DFT results

LDA gives the monoclinic AgBi$_2$F$_8$(110) surface (C2/m) (7.0 Å thin film) (remark: doubtful: it includes the strain energy of another functional's geometry) a surface energy γ of 0.63 J/m².

r²SCAN+D3(BJ)-ATM predicts that a Hf-for-W substitution in rhombohedral TaW$_2$Mo$_2$ (R-3m) (site fraction 1/14) has a N(E) within ~0.4 eV of E$_F$ of 0.422 states/eV per atom.

r²SCAN gives cubic TiVCrMn (F-43m) a N(E) within ~0.4 eV of E$_F$ of 1.194 states/eV per atom.

r²SCAN+rVV10 gives a neutral Zr vacancy (site 3 of 5) in monoclinic Zr$_4$InN (P2/m) (supercell size: 24 atoms) (remark: doubtful: the average over energy may be far from the value at the Fermi level itself, and can even change the other way) a N(E) within ~0.4 eV of E$_F$ of 0.695 states/eV per atom.

Experiment gives undoped Cu2CdSiS4 (wurtz-stannite, Pmn21) a band gap of 2.45 eV (300 K, indirect). HSE06 gives Ta substituting for Cd in Cu2CdSiS4 (Pmn21) (1 in 4) a theoretical largest energy gap near the Fermi level of 1.357 eV, a theoretical energy separation between the highest filled and lowest empty states of 0.699 eV, a net μ$_{spin}$ per cell of 1 Bohr magnetons and a maximum site-projected spin moment of 0.573 Bohr magnetons.

MACE-MPA-0 (machine-learned potential) gives orthorhombic Ti$_2$MoC$_2$N (Imm2) a volume of 10.0 Å3/atom.

HISS predicts that a neutral La-on-K antisite defect in tetragonal KLaFe$_2$O$_6$ (P4/mmm) (supercell size: 40 atoms) has a maximum site-projected spin moment of 3.844 Bohr magnetons.

PBEsol predicts that the orthorhombic La$_2$YNi(001) surface (Pnma) (9.4 Å thin film) has an average nearest-neighbor distance of 2.685 Å, a slab thickness d between the centres of the outermost atoms of 7.483 Å and a minimum nearest-neighbour distance of 2.559 Å.

PBEsol predicts that a (110) film of PdAl (approximately 10 Å thick, with Zn on the outermost Al sites) has a workfunction of 4.37 eV.

optB88-vdW gives a Zn-for-Au substitution (9-fold site) in tetragonal BaAu$_3$Si (I4mm) (site fraction 1/15) a N(E) within ~0.4 eV of E$_F$ of 0.400 states/eV per atom.

PBEsol predicts that a Sn-for-In substitution in rhombohedral ordered Sc$_{0.6}$In$_{0.2}$Ga$_{0.2}$N (R3m) (site fraction 1/4) has a substitution energy of 0.06 eV.

HSE06 predicts that Ta substituting for Mn in L12 MnPt3 (Pm-3m) (1 in 8) (remark: doubtful) has a substitution energy of -1.79 eV.

LDA predicts that Ge substituting for P (site 1 of 2) in In3PAs2 (Pm) (1 in 4) has a theoretical energy separation between the highest filled and lowest empty states of 0.000 eV.

r²SCAN predicts that the tetragonal U$_2$Ir$_2$In(100) surface (P4/mbm) (7.6 Å thin film) has a magnetization M of 0.89 μ_B/atom.

GAM gives tetragonal Ag$_4$TiTe$_4$ (I-42m) a formation energy from the elements of -0.14 eV per atom.

MACE-MPA-0 (machine-learned potential) predicts that monoclinic NiAg$_2$Cu$_2$Ir$_2$ (Cm) has a volume of 14.2 Å3/atom.

PBEsol+DMFT gives a (110) film of VMnAl2 (about 12 Å thick) a largest screened d-shell local moment in the paramagnetic phase of 1.564 Bohr magnetons, a largest instantaneous d-shell magnetic moment of 2.454 Bohr magnetons and a quasiparticle mass renormalization of 2.148.

r²SCAN+SOC predicts that the (110) surface of Ti3Ir (Fm-3m) (8.8 Å film) has a workfunction of 4.31 eV.

PET-OMat-S (machine-learned potential) predicts that ZnHg3SSeTe2 (Fmm2) has a highest Gamma-point phonon wavenumber of the calculated cell of 261.7 cm-1 and a mixing energy relative to Zn$_4$SSeTe$_2$ and Hg$_4$SSeTe$_2$ in the P-4m2 structure of 3.410 meV/atom.

HISS gives a Mn-for-Co substitution (site 1 of 2) in C14 TaCo$_2$ (P6$_3$/mmc) (site fraction 1/24) (remark: doubtful: the cell isn't fully relaxed) a N(E) within ~0.4 eV of E$_F$ of 0.383 states/eV per atom, a DOS spin polarization near E$_F$ of 16.43 %, a net μ$_{spin}$ per cell of 57.03 Bohr magnetons and a maximum site-projected spin moment of 3.960 Bohr magnetons.

r²SCAN+SOC predicts that the (001) surface of TiPd2 (I4/mmm) (17.2 Å film) has a N(E) within ~0.2 eV of E$_F$ of 0.811 states/eV per atom.

HSE06 gives a Te-for-P substitution in monoclinic ZnGePAs (Cc) (site fraction 1/8) a theoretical largest energy gap near the Fermi level of 1.365 eV and a theoretical energy separation between the highest filled and lowest empty states of 0.000 eV.

MS-PBEl gives the tetragonal Ba$_2$Rh(101) surface (P4$_2$/mnm) (7.7 Å thin film) a N(E) within ~0.2 eV of E$_F$ of 0.913 states/eV per atom.

r²SCAN+D3(BJ) gives monoclinic Hf$_2$Sn$_3$Se$_{10}$ (C2/m) a volume of 26.2 Å3/atom.

rVV10 predicts that a sheet of monoclinic SnZnS$_2$ (Cm) (2 layers thick) (remark: doubtful) has an E$_{vac}$ − E$_{CBM}$ of 4.46 eV.

r²SCAN predicts that a neutral Cu vacancy (5-fold site) in tetragonal Sr$_2$AgCu$_3$P$_4$ (P-4m2) (supercell size: 30 atoms) has a N(E) within ~0.4 eV of E$_F$ of 0.365 states/eV per atom.

r²SCAN+rVV10 predicts that a neutral W vacancy (site 1 of 2) in trigonal ordered Ta$_{0.5}$Nb$_{0.5}$WSe$_4$ (P3m1) (supercell size: 36 atoms) has a N(E) within ~0.4 eV of E$_F$ of 0.582 states/eV per atom.

HSE06 gives tetragonal Al$_2$SiSe (I-42d) a modulus of rigidity (Hill average) of 35.77 GPa, an isotropic Young's modulus in the Voigt–Reuss–Hill (VRH) scheme of 90.82 GPa, an elastic stiffness c11 of 96.64 GPa, an elastic stiffness c12 of 51.89 GPa, an elastic stiffness c13 of 47.90 GPa and an elastic stiffness c33 of 102.8 GPa.

r²SCAN gives the tetragonal RhAu$_8$(100) surface (I4/mmm) (8.6 Å thin film) a surface energy γ of 1.15 J/m².

BLYP gives a Lu-for-Pt substitution in half-Heusler TiPtGe (F-43m) (Lu doping level: 12.5%) (remark: doubtful: the cells may differ in a second way, such as a distortion that only some of them made, so their differences needn't come from the stated change) a maximum site-projected spin moment of 1.167 Bohr magnetons.

DD-RSH-CAM gives a neutral Al vacancy (next to 4 P) in orthorhombic GaAl$_5$P$_3$Sb$_3$ (Pmm2) (supercell size: 24 atoms) (remark: doubtful: the moment doesn't fit the electron count, so bands are partly filled on this k-mesh) a theoretical largest energy gap near the Fermi level of 0.624 eV, a theoretical energy separation between the highest filled and lowest empty states of 0.000 eV, a net μ$_{spin}$ per cell of 1.973 Bohr magnetons and a maximum site-projected spin moment of 0.262 Bohr magnetons.

optB88-vdW gives orthorhombic AuSnBi$_2$ (Pmmn) a N(E) within ~0.2 eV of E$_F$ of 0.466 states/eV per atom.